Calculated properties

Within optB88-vdW//r2SCAN+rVV10, the reaction OctPO3H2 → C8H18O3P* + H* (by O-H scission; OctPO3H2 = octylphosphonic acid) on a-HfO2 with an OH site density of 6.7 sites/nm² (2.39 nm² surface unit cell) (remark: not checked against measurements; one patch of a glass that a learned potential made) is found to have a final-state energy with products adsorbed, relative to reactants at infinite separation of -2.89 eV. The reaction C5H9O2* → C4H9* + CO2 at a full inhibitor layer of pivalic acid (bound by tBuCOOH → C5H9O2* + ½ H2; 3.9 per nm²) on pristine TiN(100) (1.78 nm² surface unit cell) was studied in rev-vdW-DF2//r2SCAN+rVV10 (remark: r2SCAN+rVV10 missed its lab check on layers' densities and losses), where its ΔE_r (gaseous product desorbed) equals 2.57 eV.